Formula, Space group, Case, Theory, Electron affinity [eV]
NaAlSi, P4/nmm, "(100) surface, 4.1 Å film", r²SCAN, 2.66